Mg<sub>2</sub>TaIn intermetallic (space group P4/mmm) | PET-OMat-S (machine-learned potential) | Voigt–Reuss–Hill shear modulus 57.45 GPa | Young's modulus E in the Hill approximation 137.7 GPa | c<sub>11</sub> 136.0 GPa | c<sub>12</sub> 60.07 GPa | c<sub>13</sub> 39.98 GPa | c<sub>33</sub> 133.9 GPa
ZrTiRu<sub>2</sub>N<sub>4</sub> (zirconium titanium ruthenium nitride) (space group Pmmm) | AM05 | near-Fermi-level density of states (DOS, window half-width ≈ 0.2 eV) 0.814 states/eV per atom | largest on-site spin moment 0.000 μB